InAl3As3Sb (space group Cm) by DFT-r2SCAN -> calculated band gap 1.21 eV
LaHfSbO6 (space group P312), (11-20) surface, 8.1 Å film by DFT-HSE06 -> calculated band gap 4.22 eV
Al<sub>8</sub>Cu<sub>3</sub>Ag<sub>2</sub>(110) surface (space group Cmmm), slab thickness = 13.7 Å by HSEsol -> calculated band gap 0.00 eV
In4Hf3O12 (space group P1) by DSH -> calculated band gap 5.09 eV
CuPSe(001) surface (space group Pnma), slab thickness = 8.0 Å by DFT-HSE06 -> calculated band gap 0.00 eV
AlCoY<sub>2</sub>(110) surface (space group P4/mmm), slab thickness = 9.6 Å by DFT-r2SCAN -> calculated band gap 0.00 eV
AgPdLa<sub>2</sub>Ge<sub>2</sub> (space group P-6m2) by DFT-PBEsol -> calculated band gap 0.00 eV
FeNb<sub>5</sub> (space group P4/mmm) by MS0 -> calculated band gap 0.00 eV